First-principles data

NaV$_{5}$Se$_{8}$ [Cm]
functional: r2SCAN
E$_{VBM}$ − E$_{VBM}$(opposite spin): 0.41 eV
width of the fully spin-polarized energy window above the CBM: 0.47 eV